Task: estimate the r2SCAN meta-GGA result for HfZrMoZn in P4mm, no. 99.
Answer: perceptual lightness L* 74, colour parameter a* 3, b* coordinate in CIELAB colour space -2 and CIELAB chroma 3